Simulation summary

Q: What does rev-vdW-DF2 give for N<sub>2</sub>H<sub>4</sub>* on Cl-precovered Rh(111), 4.0 Cl nm⁻² (surface cell area 1.01 nm²)?
A: The nearest-neighbour N_ads–Rh_surf distance is 2.13 Å, the intramolecular N–H bond length of the adsorbed species is 1.03 Å and the N–N bond length in the adsorbate is 1.47 Å.